First-principles data

HSEsol+SOC gives AgBi$_{2}$O$_{3}$F (space group P2$_{1}$/m, monoclinic) an electron effective mass of 0.92 m₀.

r2SCAN+rVV10 gives FePd$_{6}$Zn$_{5}$ (space group C2/m, monoclinic) a volume per atom of 13.7 Å³/atom.

PBEsol predicts that CaZnCl4 (space group I41/a) has an arithmetic mean of the Voigt and Reuss shear moduli of 15.67 GPa, a VRH-averaged elastic modulus E of 41.80 GPa, a stiffness matrix element C11 of 73.27 GPa, a stiffness matrix element C12 of 33.00 GPa, a stiffness matrix element C13 of 28.40 GPa and a stiffness matrix element C33 of 56.44 GPa.

PBEsol predicts that PbSiGe16C2 (space group Pm) has a mean nearest-neighbour (NN) distance of silicon for a coordination number of 4 of 2.379 Å and a mean nearest-neighbour (NN) distance of lead for a coordination number of 4 of 2.647 Å.